DFT results

compound; space group; case; method; remark; result
As₄Ga₃In₂Sb; I4̄m2; +2% uniaxial strain along [100]; PET-OMAD-S (machine-learned potential); -; "strain energy per atom 2.234 meV atom⁻¹; uniaxial stress (tension positive) 1.356 GPa"
MnPtCu2; P4/mmm; -; PET-OMat-S (machine-learned potential); without LO-TO splitting; highest optical phonon frequency at Γ 232 1/cm
GeMg₂O₆Si; P1; -; r²SCAN; -; volume 10.7 Å³/atom
AlCoCu; I4mm; at 8 GPa; r2SCAN+rVV10; -; volume 11.0 Å³/atom